Calculated properties

Calculations on OH adsorbed on Ir(111) precovered with 1.9 acac per nm² (1.61 nm² cell, acac: acetylacetonate) with rev-vdW-DF2 yield a shortest O-Ir distance (adsorbate O, surface Ir) of 2.00 angstrom and a d(O–H) in the adsorbate of 0.98 angstrom.